{"compound": "Ir(CH2CCH2) on N-precovered Ir(111) (5.8 N/nm²)", "system": "supercell area of 1.03 nm²", "method": "rev-vdW-DF2", "shortest bond from adsorbate Ir to surface Ir [Å]": 2.66, "longest Ir-C bond length within the adsorbate [Å]": 2.13, "longest C-H bond length within the adsorbate [Å]": 1.10, "longest C-C bond length within the adsorbate [Å]": 1.41}